Calculated properties

- Ru(0001), with a full layer of H in fcc hollows, surface Ru atom (bonded to 3 H and 9 Ru, and to Zr of the adsorbate; level with the adsorbate-free surface's top heavy atom) beside intact adsorbed Zr(NMe2)4, coverage 0.99 per nm²: r²SCAN ΔSCF on r²SCAN+rVV10 geometries (remark: its lab check passed, but had no case like this; partly dissociated, with a bond stretched by over 18%; a bond of the surface opens) binding energy E_b of the ruthenium 3d5/2 level with respect to the Fermi energy after calibration to one experimental line 279.82 eV, Ru 3d5/2 binding energy shift relative to the substrate peak -0.18 eV, Ru 3d5/2 initial-state shift vs. the substrate line -0.09 eV, Ru 3d5/2 XPS shift due to final-state effects, measured from the substrate's own peak -0.09 eV
- bare RuAl(110), surface Ru atom (bonded to H, 6 Al and 4 Ru, and to C of the adsorbate; 0.1 Å above the adsorbate-free surface's top heavy atom; one of 2 alike) beside intact adsorbed NiCp2, coverage 1.00 per nm²: r²SCAN ΔSCF on r²SCAN+rVV10 geometries (remark: its lab check passed, but had no case like this; partly dissociated, with a bond stretched by over 18%; its calibration, in a metal, may not carry over) binding energy E_b of the ruthenium 3d5/2 level with respect to the Fermi energy after calibration to one experimental line 278.77 eV